According to HSE06 hybrid DFT, BaMgAl3 [I-4m2, #119] (uniaxial strain ∥ [100]: -1%) has a lowest zone-center optical phonon frequency (negative if imaginary) of 111.8 cm^-1.
At the DFT (PBEsol) level, BaAu2In [R-3m, #166] shows a lowest zone-center optical phonon frequency (negative if imaginary) of 50.02 cm^-1, a phonon-induced electrical resistivity parallel to the basal plane at room temperature of 19.60 μΩ cm, a phonon-limited resistivity along the c axis at room temperature of 87.82 μΩ cm, an electron-phonon coupling constant λ of 0.716 and an average distance an electron travels between collisions at room temperature of 5.716 nm.
According to DFT (PBEsol), CoCuAl [I4mm, #107] (uniaxial strain ∥ [110]: -2.4%) has a lowest zone-center optical phonon frequency (negative if imaginary) of 203.4 cm^-1.
According to rVV10, ZrPt2S2Te4 [P3m1, #156] (+0.75% isotropic strain within the (0001) plane) has a lowest zone-center optical phonon frequency (negative if imaginary) of 24.63 cm^-1.
According to r2SCAN+rVV10, Hf2VS3Te3 [P3m1] has a lowest zone-center optical phonon frequency (negative if imaginary) of -54.13 cm^-1.
At the DFT (PBEsol) level, W2Nb5 [R-3m, #166] shows a lowest zone-center optical phonon frequency (negative if imaginary) of 127.9 cm^-1.
According to r2SCAN+D3(BJ), As4Te3 [R-3m] (at 1.5 GPa) has a lowest zone-center optical phonon frequency (negative if imaginary) of 40.83 cm^-1.
According to DFT (PBEsol), NiPdZn2As2 [P-4m2, #115] (+1.5% axial strain along [100] at fixed cross-section) has a lowest zone-center optical phonon frequency (negative if imaginary) of 66.20 cm^-1.